## Cs₂SnGeBr₃Cl₃ (space group Pmmm)
DFT (LDA) results
remark: doubtful: it includes the strain energy of another functional's geometry
ΔH_mix relative to Cs₂SnGeBr₆ (P4/mmm) and Cs₂SnGeCl₆ (P4/mmm): -3.990 meV atom⁻¹